Formula  Space group  Case  Theory  Remark  Result
4H-SiC  P63mc  interstitial Si, net spin 1 μB at charge +1 and 0 μB at charge 0  DD-r2SCAN + one-dimensional multiphonon theory with HSE06 coupling  a lower state was found; one charge is never the lowest (negative U); other routes probably dominate; such values missed their lab check badly, and real capture can be far faster  direct NMP electron capture cross section, 300 K, charge state +1 4.5e-19 cm²
β-trisilicon tetranitride  P6<sub>3</sub>/m  v<sub>Si</sub>–v<sub>N</sub> pair, on the N site with 3 Si neighbours at a mean 1.74 Å, net spin 0 μB at charge -1 and 1 μB at charge -2, in a metastable form at charge -2  HSE06 + one-dimensional multiphonon theory  a lower electronic state was found; one charge is never the lowest (negative U); one vibration describes it poorly; near or past the s-wave limit, so it only shows fast capture; such values missed their lab check badly, and real capture can be far faster  direct nonradiative multiphonon hole capture cross section at T = 300 K, initial charge state -2 1.1e-13 cm²; direct nonradiative multiphonon hole capture cross section at T = 150 K, initial charge state -2 2e-13 cm²; direct nonradiative multiphonon hole capture cross section at T = 450 K, initial charge state -2 8.1e-14 cm²; C<sub>p</sub> (300 K, direct multiphonon capture, defect charge q = -2 before capture) 1.3e-06 cm³/s; E<sub>a</sub>(σ<sub>p</sub>) near 300 K, q = -2 before capture -0.02 eV